Within PET-OMat-S (machine-learned potential), SrRuGe3 [I4mm] (remark: without LO-TO splitting) is found to have a maximum zone-center phonon frequency (no LO-TO splitting) of 244 cm-1.